Simulation summary

Cu2Mn3Te4 in I-42m; r²SCAN+rVV10; D_calc 5.77 g/cc; formation energy ΔE_cp relative to the most competing phases 142 meV/atom; cohesive energy 3.44 eV atom⁻¹
A15 V3Ir, element: N; DFT-r2SCAN; average N binding energy at interstitial sites 0.93 eV atom⁻¹; relative volume change on filling with nitrogen 34.0 %; number of N atoms inserted per formula unit 3; E_hull of the N-filled phase (that phase excluded from the hull) 441 meV/atom; magnitude of the volume change per added N atom 6.1 Å³